DFT results

Calculations on W2IrNi (Pmm2) (+1.5% uniaxial strain along [100]) with GGA-PBEsol yield a mean atomic volume of 14.0 A^3/atom.
With MACE-MPA-0 (machine-learned potential), we obtain for Ti2Au3 (P4/nmm) a mean atomic volume of 17.1 A^3/atom.
Calculations on In2 Li2 S1 Se4 Zn1 (Cm, No. 8) with PET-OMat-S (machine-learned potential) yield a mean atomic volume of 25.5 A^3/atom.
With GGA-PBEsol, we obtain for O8 Sc4 Sn1 (C2/m, No. 12) a mean atomic volume of 13.4 A^3/atom.